Relaxed structures from a DFT study of these cases, among others:
- the reaction O(surface) + 2 HCl(g) → 2 Cl(surface) + H2O(g) on initially bare NiO(100), after replacing 0.7 O per nm² by 2 Cl each
- the reaction O(surface) + Cl2(g) → 2 Cl(surface) + 1/2 O2(g) on initially bare NiO(100), after replacing 0.7 O per nm² by 2 Cl each
- the removal of one surface atom as NiCl2(g) on initially bare NiO(100), after replacing 0.7 O per nm² by 2 Cl each
- the reaction O(surface) + 2 HCl(g) → 2 Cl(surface) + H2O(g) on initially bare NiO(100), after replacing 2.9 O per nm² by 2 Cl each
- the reaction O(surface) + Cl2(g) → 2 Cl(surface) + 1/2 O2(g) on initially bare NiO(100), after replacing 2.9 O per nm² by 2 Cl each
- the removal of one surface atom as NiCl2(g) on initially bare NiO(100), after replacing 2.9 O per nm² by 2 Cl each
- the reaction O(surface) + 2 HCl(g) → 2 Cl(surface) + H2O(g) on initially bare NiO(100), after replacing 5.8 O per nm² by 2 Cl each
- the reaction O(surface) + Cl2(g) → 2 Cl(surface) + 1/2 O2(g) on initially bare NiO(100), after replacing 5.8 O per nm² by 2 Cl each

They can include metastable forms and reference structures, such as a clean host or a free molecule. Learned potentials proposed many of the starting structures, and made any amorphous part.

The starting surface (48 Ni and 48 O atoms), relaxed in r2SCAN+rVV10 with the first 32 atoms held:
96
Lattice="11.7369 0 0 0 11.7369 0 0 0 24" pbc="T T F"
O 1.479 1.464 2
O 4.413 1.464 2
O 7.348 1.464 2
O 10.282 1.464 2
Ni 0.016 2.931 2.016
Ni 2.951 2.931 2.016
Ni 5.885 2.931 2.016
Ni 8.819 2.931 2.016
O 1.479 4.398 2
O 4.413 4.398 2
O 7.348 4.398 2
O 10.282 4.398 2
Ni 0.016 5.865 2.016
Ni 2.951 5.865 2.016
Ni 5.885 5.865 2.016
Ni 8.819 5.865 2.016
O 1.479 7.332 2
O 4.413 7.332 2
O 7.348 7.332 2
O 10.282 7.332 2
Ni 0.016 8.799 2.016
Ni 2.951 8.799 2.016
Ni 5.885 8.799 2.016
Ni 8.819 8.799 2.016
O 1.479 10.266 2
O 4.413 10.266 2
O 7.348 10.266 2
O 10.282 10.266 2
Ni 0.016 11.733 2.016
Ni 2.951 11.733 2.016
Ni 5.885 11.733 2.016
Ni 8.819 11.733 2.016
Ni 1.463 1.463 4.059
Ni 4.398 1.463 4.059
Ni 7.332 1.464 4.06
Ni 10.266 1.464 4.06
O 2.931 2.932 4.059
O 5.865 2.93 4.059
O 8.8 2.931 4.059
O 11.734 2.93 4.059
Ni 1.464 4.397 4.059
Ni 4.397 4.398 4.059
Ni 7.331 4.398 4.06
Ni 10.267 4.398 4.059
O 2.931 5.865 4.059
O 5.864 5.864 4.059
O 8.799 5.867 4.059
O 11.733 5.864 4.059
Ni 1.463 7.332 4.06
Ni 4.398 7.332 4.06
Ni 7.332 7.332 4.059
Ni 10.267 7.332 4.059
O 2.932 8.8 4.059
O 5.866 8.798 4.059
O 8.8 8.801 4.059
O 11.734 8.797 4.059
Ni 1.464 10.266 4.059
Ni 4.398 10.266 4.059
Ni 7.332 10.266 4.059
Ni 10.266 10.267 4.06
O 2.93 11.734 4.059
O 5.865 11.732 4.059
O 8.799 11.733 4.059
O 11.732 11.732 4.059
O 1.448 1.463 6.118
O 4.381 1.462 6.118
O 7.315 1.462 6.119
O 10.252 1.463 6.119
Ni 2.911 2.93 6.103
Ni 5.845 2.931 6.103
Ni 8.779 2.931 6.101
Ni 11.713 2.93 6.103
O 1.448 4.397 6.119
O 4.381 4.398 6.119
O 7.316 4.399 6.12
O 10.252 4.398 6.119
Ni 2.911 5.865 6.103
Ni 5.845 5.864 6.103
Ni 8.779 5.864 6.103
Ni 11.713 5.864 6.103
O 1.447 7.332 6.119
O 4.383 7.333 6.12
O 7.317 7.333 6.119
O 10.25 7.332 6.119
Ni 2.911 8.799 6.103
Ni 5.845 8.799 6.103
Ni 8.779 8.799 6.103
Ni 11.714 8.799 6.103
O 1.448 10.267 6.119
O 4.383 10.267 6.118
O 7.316 10.266 6.119
O 10.25 10.266 6.119
Ni 2.911 11.733 6.103
Ni 5.845 11.733 6.103
Ni 8.78 11.734 6.103
Ni 11.714 11.733 6.103

The surface at one coverage (2 Cl, 48 Ni and 47 O atoms), relaxed in r2SCAN+rVV10 with the first 32 atoms held:
97
Lattice="11.7369 0 0 0 11.7369 0 0 0 24" pbc="T T F"
O 1.479 1.464 2
O 4.413 1.464 2
O 7.348 1.464 2
O 10.282 1.464 2
Ni 0.016 2.931 2.016
Ni 2.951 2.931 2.016
Ni 5.885 2.931 2.016
Ni 8.819 2.931 2.016
O 1.479 4.398 2
O 4.413 4.398 2
O 7.348 4.398 2
O 10.282 4.398 2
Ni 0.016 5.865 2.016
Ni 2.951 5.865 2.016
Ni 5.885 5.865 2.016
Ni 8.819 5.865 2.016
O 1.479 7.332 2
O 4.413 7.332 2
O 7.348 7.332 2
O 10.282 7.332 2
Ni 0.016 8.799 2.016
Ni 2.951 8.799 2.016
Ni 5.885 8.799 2.016
Ni 8.819 8.799 2.016
O 1.479 10.266 2
O 4.413 10.266 2
O 7.348 10.266 2
O 10.282 10.266 2
Ni 0.016 11.733 2.016
Ni 2.951 11.733 2.016
Ni 5.885 11.733 2.016
Ni 8.819 11.733 2.016
O 5.851 0.013 4.042
O 8.81 0.013 4.045
Ni 7.339 4.393 4.045
O 8.805 5.851 4.049
Ni 4.404 7.344 4.022
Ni 7.329 10.258 4.024
Ni 1.463 1.459 4.059
Ni 4.394 1.463 4.053
Ni 7.335 1.462 4.053
Ni 10.27 1.463 4.053
O 0.001 2.931 4.055
O 2.924 2.936 4.057
O 5.863 2.936 4.054
O 8.804 2.931 4.053
Ni 1.457 4.396 4.05
Ni 4.394 4.394 4.064
Ni 10.269 4.397 4.055
O 0 5.864 4.058
O 2.956 5.897 4.095
O 5.824 5.877 4.083
Ni 1.454 7.336 4.065
Ni 7.331 7.347 4.05
Ni 10.253 7.341 4.068
O 0.001 8.801 4.06
O 2.956 8.772 4.1
O 5.823 8.771 4.091
O 8.808 8.799 4.069
Ni 1.458 10.27 4.053
Ni 4.42 10.257 4.09
Ni 10.252 10.26 4.07
O 2.928 11.727 4.061
O 11.734 11.732 4.057
O 7.332 7.247 6.022
O 7.338 10.381 5.97
Ni 2.919 0.013 6.109
Ni 5.849 0.013 6.087
Ni 8.794 0.011 6.096
Ni 11.7 0 6.104
O 1.446 1.462 6.117
O 4.382 1.473 6.114
O 7.321 1.479 6.105
O 10.257 1.469 6.115
Ni 2.909 2.91 6.102
Ni 5.848 2.91 6.097
Ni 8.792 2.92 6.098
Ni 11.705 2.92 6.101
O 1.425 4.376 6.104
O 4.372 4.388 6.116
O 7.339 4.362 6.093
O 10.257 4.389 6.116
Ni 2.817 5.782 6.129
Ni 5.946 5.773 6.121
Ni 8.806 5.864 6.097
Ni 11.689 5.87 6.104
O 1.439 7.332 6.115
O 10.258 7.327 6.123
Ni 11.677 8.801 6.105
Ni 2.835 8.898 6.137
O 1.423 10.284 6.104
O 4.375 10.293 6.143
O 10.258 10.278 6.122
Ni 8.756 8.811 6.271
Ni 6.137 8.897 6.427
Cl 4.388 7.335 7.095
Cl 7.538 8.9 8.394

The surface at one coverage (8 Cl, 48 Ni and 44 O atoms), relaxed in r2SCAN+rVV10 with the first 32 atoms held:
100
Lattice="11.7369 0 0 0 11.7369 0 0 0 24" pbc="T T F"
O 1.479 1.464 2
O 4.413 1.464 2
O 7.348 1.464 2
O 10.282 1.464 2
Ni 0.016 2.931 2.016
Ni 2.951 2.931 2.016
Ni 5.885 2.931 2.016
Ni 8.819 2.931 2.016
O 1.479 4.398 2
O 4.413 4.398 2
O 7.348 4.398 2
O 10.282 4.398 2
Ni 0.016 5.865 2.016
Ni 2.951 5.865 2.016
Ni 5.885 5.865 2.016
Ni 8.819 5.865 2.016
O 1.479 7.332 2
O 4.413 7.332 2
O 7.348 7.332 2
O 10.282 7.332 2
Ni 0.016 8.799 2.016
Ni 2.951 8.799 2.016
Ni 5.885 8.799 2.016
Ni 8.819 8.799 2.016
O 1.479 10.266 2
O 4.413 10.266 2
O 7.348 10.266 2
O 10.282 10.266 2
Ni 0.016 11.733 2.016
Ni 2.951 11.733 2.016
Ni 5.885 11.733 2.016
Ni 8.819 11.733 2.016
Ni 10.264 1.458 4.042
O 2.949 2.953 3.981
O 5.805 2.964 3.989
Ni 4.365 4.375 4.005
Ni 10.283 4.381 4.048
O 2.956 5.809 3.991
Ni 7.315 7.325 4.006
Ni 1.457 10.264 4.039
Ni 10.265 10.262 4.04
O 11.725 11.726 4.043
O 2.942 0.033 4.108
O 5.838 0.035 4.08
Ni 1.49 1.493 4.089
Ni 4.38 1.529 4.056
Ni 7.296 1.514 4.079
O 0.025 2.946 4.107
O 8.807 2.93 4.073
Ni 1.525 4.382 4.056
Ni 7.306 4.351 4.057
O 0.032 5.836 4.077
O 5.866 5.873 4.09
O 8.766 5.896 4.098
Ni 1.514 7.296 4.08
Ni 4.341 7.311 4.055
Ni 10.272 7.319 4.056
O 2.926 8.814 4.074
O 5.893 8.771 4.092
O 8.76 8.759 4.095
O 11.721 8.773 4.051
Ni 4.38 10.289 4.056
Ni 7.319 10.274 4.054
O 8.777 11.72 4.051
O 10.212 1.391 6.049
O 7.328 4.463 6.041
O 4.45 7.35 6.037
O 1.386 10.219 6.046
O 1.324 1.338 6.091
O 7.337 1.411 6.106
O 10.317 4.409 6.07
Ni 5.804 5.816 6.095
Ni 8.881 5.763 6.149
Ni 11.695 5.918 6.103
O 1.409 7.323 6.105
O 10.246 7.321 6.109
Ni 11.733 8.781 6.103
Ni 5.746 8.891 6.141
Ni 8.854 8.859 6.132
O 10.24 10.244 6.085
O 4.404 10.34 6.077
O 7.313 10.254 6.104
Ni 5.913 11.718 6.114
Ni 8.78 11.732 6.101
Ni 11.666 11.672 6.1
Ni 11.605 2.814 6.237
Ni 8.858 2.904 6.194
Ni 2.896 8.86 6.194
Ni 2.797 11.621 6.235
Cl 4.413 1.862 6.576
Cl 1.846 4.399 6.571
Ni 6.47 3.001 7.052
Ni 3.012 6.462 7.073
Cl 7.33 7.347 7.153
Ni 2.053 2.097 7.722
Cl 4.865 4.932 7.978
Cl 8.229 3.027 8.473
Cl 3.008 8.237 8.475
Cl 2.581 0.097 8.582
Cl 0.062 2.624 8.588

The surface at one coverage (16 Cl, 48 Ni and 40 O atoms), relaxed in r2SCAN+rVV10 with the first 32 atoms held:
104
Lattice="11.7369 0 0 0 11.7369 0 0 0 24" pbc="T T F"
O 1.479 1.464 2
O 4.413 1.464 2
O 7.348 1.464 2
O 10.282 1.464 2
Ni 0.016 2.931 2.016
Ni 2.951 2.931 2.016
Ni 5.885 2.931 2.016
Ni 8.819 2.931 2.016
O 1.479 4.398 2
O 4.413 4.398 2
O 7.348 4.398 2
O 10.282 4.398 2
Ni 0.016 5.865 2.016
Ni 2.951 5.865 2.016
Ni 5.885 5.865 2.016
Ni 8.819 5.865 2.016
O 1.479 7.332 2
O 4.413 7.332 2
O 7.348 7.332 2
O 10.282 7.332 2
Ni 0.016 8.799 2.016
Ni 2.951 8.799 2.016
Ni 5.885 8.799 2.016
Ni 8.819 8.799 2.016
O 1.479 10.266 2
O 4.413 10.266 2
O 7.348 10.266 2
O 10.282 10.266 2
Ni 0.016 11.733 2.016
Ni 2.951 11.733 2.016
Ni 5.885 11.733 2.016
Ni 8.819 11.733 2.016
O 0.025 0.029 3.983
Ni 1.425 1.484 4.037
Ni 4.394 1.484 4.026
Ni 7.341 1.479 4.012
Ni 10.339 1.496 4.025
O 0.026 2.933 3.992
O 5.854 2.969 4.028
Ni 7.361 4.415 4.02
O 0.041 5.897 3.975
O 2.912 5.905 3.977
Ni 1.471 7.351 4.015
Ni 4.335 7.356 4.047
O 0.039 8.818 3.974
O 2.919 8.803 3.973
Ni 1.461 10.247 4.035
O 5.865 11.719 4.041
O 2.904 0.006 4.132
O 8.882 0.034 4.147
O 8.845 2.915 4.078
O 2.883 2.965 4.137
Ni 10.355 4.408 4.121
Ni 1.446 4.467 4.065
Ni 4.355 4.474 4.058
O 5.865 5.936 4.112
O 8.826 5.913 4.117
Ni 10.365 7.34 4.073
Ni 7.369 7.355 4.088
O 5.88 8.778 4.138
Ni 4.376 10.234 4.084
Ni 7.38 10.28 4.055
Ni 10.361 10.282 4.064
O 8.857 8.802 4.174
O 4.432 1.505 6.026
O 7.221 1.497 6.004
O 7.322 4.377 6.006
Ni 5.888 0.046 6.078
Ni 5.888 2.93 6.067
O 4.52 4.346 6.087
O 10.113 4.281 6.09
O 4.542 10.346 6.143
O 7.388 10.323 6.064
Ni 3.109 0.029 6.213
Ni 8.637 0.156 6.248
Ni 8.716 2.932 6.154
Ni 3.07 2.967 6.194
Ni 8.799 5.742 6.212
Ni 5.94 5.778 6.162
Ni 5.953 8.933 6.211
O 7.313 7.331 6.337
Ni 8.775 8.851 6.325
Cl 1.647 9.87 6.388
Cl 1.23 1.508 6.503
Cl 3.921 7.322 6.502
Cl 10.633 7.301 6.471
Cl 10.447 10.507 6.492
Cl 1.49 4.939 6.605
Ni 3.608 5.23 7.584
Ni 11.063 4.678 7.654
Ni 3.562 9.46 7.706
Cl 9.503 1.593 7.793
Ni 0.256 9.757 8.179
Ni 7.305 7.252 8.369
Cl 8.964 5.426 8.629
Cl 5.678 9.033 8.644
Cl 3.397 11.678 8.621
Cl 3.39 3.144 8.668
Cl 5.697 5.556 8.651
Cl 8.848 8.86 8.74
Ni 1.571 1.597 8.797
Cl 1.872 8.493 9.156
Cl 0.092 3.345 9.309
Cl 0.175 11.61 9.454
